First-principles data

double perovskite Sr2AlTaO6; r2SCAN; G 119 GPa; Young's modulus E 295 GPa
orthorhombic Pd3Au2Cd in Cmmm; r2SCAN; G 41 GPa; Young's modulus E 114 GPa
rhombohedral Li2ZrMoO6 in R3; r2SCAN+U; G 66 GPa; Young's modulus E 164 GPa
tetragonal RuInGa2 in P42/mnm; r2SCAN+rVV10; G 64 GPa; Young's modulus E 161 GPa